Calculated properties

We ran r2SCAN on copper diffusing by the vacancy mechanism in ditungsten carbide (W2C) (P-31m) (replacing tungsten, paired with a vacancy on the W sublattice, rich limits from elemental solids or vacancy formation energy falling to zero, secondary compounds ignored) (remark: this method missed its lab check; diffusion in real samples may be far faster) and found that its diffusion activation energy at the equilibrium vacancy concentration under W-rich conditions is 4.11 eV and its diffusion activation energy at the equilibrium vacancy concentration under C-rich conditions is 4.07 eV.

We ran ωB97M-V//r²SCAN+rVV10 on the reaction Mo(NtBu)2(NMe2)2 → MoC12H30N4* (in which the surface's N-Si bond parts; Mo(NtBu)2(NMe2)2 = bis(tert-butylimido)bis(dimethylamido)molybdenum) on a-Si3N4 surface bearing 4.3 NH2 groups and 4.3 NH groups per nm² (2.33 nm² surface unit cell) (remark: not checked against measurements; its edge-sharing tetrahedra may be unusually reactive; one patch of a glass that a learned potential made; other bonds change too; the slab has a lower form) and found that its annealed-surface reaction energy, separated reactants to adsorbed products is -1.88 eV.